DFT results

Compound & Symmetry & System & Functional & Remark & Result & experiment \\
\hline
Al2Ba2Se9SnSr & P-3m1 & - & optB88-vdW & - & electronic density of states near the Fermi level (within about 0.4 eV) 0.580 states/eV per atom & - \\
Ga2GeIr4SiSr4 & I4mm & -1.2% axial strain in the [100] direction & DFT (r2SCAN) & - & electronic density of states near the Fermi level (within about 0.4 eV) 0.460 states/eV per atom; strain-induced change in total energy 1.707 meV per atom; σ (uniaxial, tension positive) -1.912 GPa & - \\
AuGa12PtSr2 & I4/mmm & (100)-plane biaxial strain: +1% & PET-OMat-S (machine-learned potential) & - & volume 20.9 Å³ per atom & - \\
Hg3Se2Sn3Te4 & C2/m & C2/m-type order, 33% pairs of dissimilar atoms & DFT (r2SCAN) & - & volume 28.4 Å³ per atom & - \\
Co2CuNbTi & Ama2 & - & r²SCAN+rVV10 & - & electronic density of states near the Fermi level (within about 0.4 eV) 0.770 states/eV per atom & - \\
Cd4SSe2Te & I-4m2 & - & DFT (r2SCAN) & - & volumetric mass density 6.698 g cm⁻³; average distance from each atom to its closest neighbor 2.787 Å; unit-cell parameter a 5.757 Å; lattice parameter c 11.48 Å; mean distance d_avg of the 6 nearest atoms from the Cd site 2.877 Å & - \\
C4Si3Ti & Amm2 & - & GFN1-xTB (tight binding) & doubtful & harmonic mean of the directional hole effective masses 3.479 m0 & - \\
LaMg2O6Ta & R-3 & - & hybrid DFT (HSE06) & doubtful: two programs disagree under PBEsol & electron band mass 1.30 m0 & - \\
In4AlPSb4 & Imm2 & - & PET-OMAD-S (machine-learned potential) & without LO-TO splitting & maximum zone-center phonon frequency (no LO-TO splitting) 329 cm-1 & - \\
PtAuIn3 & P2/m & - & DFT (r2SCAN) & - & ΔHf -0.39 eV per atom & - \\
Cd3SeTe2 & Immm & - & DFT (PBEsol) & - & volumetric mass density 7.274 g cm⁻³; average distance from each atom to its closest neighbor 2.886 Å; unit-cell parameter a 4.124 Å; unit-cell edge length b 5.901 Å; lattice parameter c 12.60 Å; mean distance d_avg of the 6 nearest atoms from the Cd site 2.948 Å & - \\
xenon & Im-3m & pressurized to 4 GPa & HISS & - & calculated Eg^dir 8.106 eV & Xe (fcc, Fm-3m) at ambient pressure: band gap = 9.3 eV \\